Simulation summary

Cu2PaF8 (space group Fmm2) by r²SCAN+U => 2p orbital population per F atom (occupied states) 5.5, centroid of the occupied F 2p PDOS (E_VBM = 0) -5.69 eV
La3CeCu2O8 (space group P4mm) by r²SCAN+U => free-carrier plasma frequency 2.56 eV, vF,rms 3.59 ×10⁵ m/s, bulk resistivity × electron mean free path 40.8 ×10⁻¹⁶ Ω m², lowest plasma frequency ωp 0.04 eV, ωp,max 3.13 eV, product of resistivity and electron mean free path along the most favourable axis 27.2 ×10⁻¹⁶ Ω m²
ScPtAl2 (space group Cmcm) by r2SCAN meta-GGA => 3d orbital population per Sc atom (occupied states) 1.8, scandium 3d band centre (filled states only, Fermi level at zero) -2.05 eV, 5d orbital population per Pt atom (occupied states) 9.0, platinum 5d band centre (filled states only, Fermi level at zero) -4.28 eV, 3p orbital population per Al atom (occupied states) 2.4, aluminum 3p band centre (filled states only, Fermi level at zero) -3.32 eV
Rb2Ca2USe6 (space group C2/m) by r²SCAN+rVV10 => Bader volume averaged over Rb sites 29.3 Å^3, Bader volume averaged over Ca sites 13.9 Å^3, Bader volume averaged over U sites 18.7 Å^3, Bader volume averaged over Se sites 39.7 Å^3
W7Mn (space group R-3m) by r2SCAN meta-GGA => Mn-site Vzz 1.01 ×10²¹ V/m², quadrupole asymmetry parameter for manganese 0.00, Mn quadrupolar coupling constant CQ (absolute value) 8.03 MHz, highest zero-field quadrupole resonance frequency of the Mn nuclei 2.41 MHz
BaRhGa2 (space group Cmcm) by r2SCAN meta-GGA => calculated band gap 0.00 eV
Ti6CoSe2 (space group P-62m) by r2SCAN meta-GGA => L* value 79, a* 2, b* value 7, C*ab 8
Tl2InCl5 (space group C2/c) by r²SCAN+rVV10 => energy above the convex hull 18 meV per atom, E_coh per atom 3.10 eV atom⁻¹, mass density 5.19 g/cm³, E_form (SOC) -1.310 eV atom⁻¹